With DFT-r2SCAN, we obtain for orthorhombic V6Co5Ir (Immm) a formation enthalpy of -0.24 eV atom⁻¹.

With HSE06+D3(BJ), we obtain for monoclinic TaWO4 (Cm) (remark: doubtful: it includes the strain energy of another functional's geometry) a formation enthalpy of -2.04 eV atom⁻¹.

With DFT-PBEsol, we obtain for monoclinic TiIrRh (P2/c) a formation enthalpy of -0.71 eV atom⁻¹.

With DFT-r2SCAN, we obtain for orthorhombic Cu2Ga6As3PTe4 (Fmm2) a formation enthalpy of -0.39 eV atom⁻¹.

With DFT-r2SCAN, we obtain for rhombohedral discandium carbide (Sc2C) (R-3m) a formation enthalpy of -0.64 eV atom⁻¹.

With vdW-DF3-opt1, we obtain for MgIn2ZnSn2 (Ibam) (remark: doubtful: it includes the strain energy of another functional's geometry) a formation enthalpy of -0.01 eV atom⁻¹.

With DFT (LDA), we obtain for Pt3Zn2 (P4/mmm) (remark: doubtful: it includes the strain energy of another functional's geometry) a formation enthalpy of -0.44 eV atom⁻¹.

Calculations on triclinic TiAlBr5Cl (P1) with DFT-r2SCAN yield a formation enthalpy of -1.42 eV atom⁻¹.

Calculations on orthorhombic YAgSi (Pnma) with DFT-PBEsol yield a formation enthalpy of -0.67 eV atom⁻¹.

With PBEsol+D3, we obtain for tetragonal Mg2AgInSe4 (I-42m) (remark: doubtful: it includes the strain energy of another functional's geometry) a formation enthalpy of -0.79 eV atom⁻¹.

Calculations on monoclinic In4Pb3GeTe4 (Pm) with rVV10 yield a formation enthalpy of -0.07 eV atom⁻¹.

Calculations on Sr2AgCuO4 (P4/mmm) with DFT-r2SCAN yield a formation enthalpy of -1.84 eV atom⁻¹.

With MACE-MPA-0 (machine-learned potential), we obtain for hexagonal Ti6InSb2 (P-62m) a formation enthalpy of -0.26 eV atom⁻¹.

Calculations on monoclinic Sr2Ir2Sn (C2/c) with DFT-HSE06 (remark: doubtful: it includes the strain energy of another functional's geometry) yield a formation enthalpy of -0.52 eV atom⁻¹.

With TM, we obtain for AlInGe2O7 (Imma) a formation enthalpy of -1.95 eV atom⁻¹.

Calculations on hexagonal CaBi (P6_3/mmc) with DFT-r2SCAN yield a formation enthalpy of -0.93 eV atom⁻¹.

Calculations on orthorhombic RhSn4 (Ccce) with PET-OMAD-S (machine-learned potential) yield a formation enthalpy of -0.32 eV atom⁻¹.

With PET-OMAD-S+D3(BJ) (machine-learned potential), we obtain for LiLuSTe (P3m1) a formation enthalpy of -1.43 eV atom⁻¹.

With DFT-r2SCAN, we obtain for orthorhombic Cu2ReCo3Si3 (Amm2) a formation enthalpy of -0.19 eV atom⁻¹.

Calculations on a sheet of monoclinic NbSn2PtS8 (P2/m) (1 layer) with HSE06+D3(BJ) (remark: doubtful: it includes the strain energy of another functional's geometry) yield a formation enthalpy of -0.53 eV atom⁻¹.

Calculations on hexagonal BaPdO3 (P6_3mc) with r²SCAN+rVV10 yield a formation enthalpy of -1.71 eV atom⁻¹.

Calculations on cubic TiTaMoCo (F-43m) with N12 (remark: doubtful: it includes the strain energy of another functional's geometry) yield a formation enthalpy of -0.23 eV atom⁻¹.

With DFT-r2SCAN, we obtain for orthorhombic FrNa2Bi (Pmmn) a formation enthalpy of -0.49 eV atom⁻¹.

Calculations on orthorhombic Co6CuAg2Al6 (Fmmm) with BEEF-vdW (remark: doubtful: it includes the strain energy of another functional's geometry) yield a formation enthalpy of -0.18 eV atom⁻¹.

With DFT-PBEsol, we obtain for FeCu2Co2Pt4 (Cm) a formation enthalpy of -0.08 eV atom⁻¹.

With rev-vdW-DF2, we obtain for triclinic ordered SnS0.5Se1.5 (P-1) a formation enthalpy of -0.37 eV atom⁻¹.

With SevenNet-l3i5 (machine-learned potential), we obtain for Zr3Nb2TaGe4 (P2/m) a formation enthalpy of -0.64 eV atom⁻¹.

Calculations on rhombohedral Co2Cu5Al (R-3m) with DFT-r2SCAN yield a formation enthalpy of 0.06 eV atom⁻¹.

With SOGGA, we obtain for triclinic Au2C3SeS2 (P-1) (remark: doubtful: it includes the strain energy of another functional's geometry) a formation enthalpy of 0.19 eV atom⁻¹.

With DFT-r2SCAN, we obtain for rhombohedral Y2SbTe (R-3m) a formation enthalpy of -1.53 eV atom⁻¹.

With DFT-r2SCAN, we obtain for rhombohedral Ti3Mo2 (R-3m) a formation enthalpy of -0.11 eV atom⁻¹.

Calculations on monoclinic Ti3Mo5 (C2/m) with DFT-HSE06 (remark: doubtful: it includes the strain energy of another functional's geometry) yield a formation enthalpy of -0.07 eV atom⁻¹.